DFT results

With r²SCAN, we obtain for the Σ11 (995)/(-3 -3 13)[1-10] asymmetric tilt grain boundary in fcc Rh (remark: this method missed its lab check; a lower structure may exist; may depend on the cell's size) an E_GB of 1.104 J m-2 and an area-normalized excess volume of 0.21 Å.
With RPBE, we obtain for the Σ43 (761)[-111] symmetric tilt grain boundary in fcc Cu (remark: the same calculation in r2SCAN missed its lab check) an E_GB of 0.591 J m-2.
Calculations on the Σ67 (972)[-111] symmetric tilt grain boundary in bcc W with r²SCAN (remark: this method missed its lab check) yield an E_GB of 2.621 J m-2 and an area-normalized excess volume of 0.30 Å.
With PBEsol, we obtain for the (201) twin boundary of TiSi2 in its C54 structure (conventional cell with a the shortest and c the longest edge) (remark: not checked against measurements) an E_GB of 1.417 J m-2.
With PBEsol, we obtain for the Σ3 (112)[1-10] symmetric tilt grain boundary in CsCl-type NiAl (remark: not checked against measurements) an E_GB of 0.405 J m-2.
With r²SCAN, we obtain for the Σ59 (553)[1-10] symmetric tilt grain boundary in rock-salt MgO (remark: not checked against measurements) an E_GB of 2.402 J m-2 and a BFV (boundary free volume per unit area) of 0.52 Å.
Calculations on the Σ51 (1 1 10)[1-10] symmetric tilt grain boundary in bcc Ta with r²SCAN (remark: this method missed its lab check) yield an E_GB of 1.097 J m-2 and an area-normalized excess volume of 0.06 Å.
Calculations on the Σ51 (117)[1-10] symmetric tilt grain boundary in fluorite NiSi2 with r²SCAN (remark: not checked against measurements; a lower structure may exist; may depend on the cell's size) yield an E_GB of 0.923 J m-2 and an area-normalized excess volume of 0.56 Å.
With PBEsol, we obtain for a Σ = 11 (77-1)/(-5-57) asymmetrical tilt boundary about the [1-10] axis in f.c.c. aluminum (remark: the same calculation in r2SCAN missed its lab check) an E_GB of 0.462 J m-2.
With r²SCAN, we obtain for the asymmetric 38.2° tilt grain boundary about [111], (0 1 -1)/(-5 8 -3) in fcc Ir (remark: not checked against measurements) an E_GB of 1.81 J m-2.
With RPBE, we obtain for the Σ7 (321)[-111] symmetric tilt grain boundary in rock-salt HfN (remark: not checked against measurements) an E_GB of 1.767 J m-2.
Calculations on the Σ9 (110) twist grain boundary in bcc Mo with RPBE (remark: the same calculation in r2SCAN missed its lab check) yield an E_GB of 1.079 J m-2.
With PBEsol, we obtain for MoSi2 (C11b), (201)[010] symmetric tilt grain boundary (remark: not checked against measurements) an E_GB of 2.104 J m-2.
With r²SCAN, we obtain for the (22-43) twin boundary of TaN in its WC-type structure (remark: not checked against measurements) an E_GB of 3.346 J m-2 and a BFV (boundary free volume per unit area) of 0.80 Å.
With HSE06, we obtain for the Σ5 (310)[001] symmetric tilt grain boundary in diamond-cubic C (remark: not checked against measurements) an E_GB of 2.719 J m-2.
With HSE06, we obtain for the Σ25 (430)[001] symmetric tilt grain boundary in diamond-cubic Si (remark: not checked against measurements; may depend on the cell's size) an E_GB of 0.666 J m-2.
Calculations on the Σ59 (553)[1-10] symmetric tilt grain boundary in CsCl-type RuAl with r²SCAN (remark: not checked against measurements) yield an E_GB of 1.498 J m-2 and an area-normalized excess volume of 0.27 Å.
Calculations on the (11-24) twin boundary in WC-type MoP with PBEsol (remark: not checked against measurements) yield an E_GB of 1.811 J m-2.
With RPBE, we obtain for the Σ51 (117)[1-10] symmetric tilt grain boundary in rock-salt TiN (remark: not checked against measurements) an E_GB of 1.902 J m-2.
Calculations on the [1-210] symmetric tilt grain boundary with boundary plane (30-31) in hcp Ru with r²SCAN (remark: this method missed its lab check; a lower structure may exist) yield an E_GB of 1.729 J m-2 and an area-normalized excess volume of 0.17 Å.
With RPBE, we obtain for the Σ35 (513)[11-2] symmetric tilt grain boundary in rock-salt ZrN (remark: not checked against measurements) an E_GB of 2.026 J m-2.
Calculations on the (22-43) twin boundary in WC-type WC with r²SCAN (remark: not checked against measurements) yield an E_GB of 4.278 J m-2 and an area-normalized excess volume of 0.37 Å.
Calculations on the rock-salt TaC Σ3 (110)/(114)[1-10] asymmetric tilt grain boundary with PBEsol (remark: not checked against measurements) yield an E_GB of 1.508 J m-2.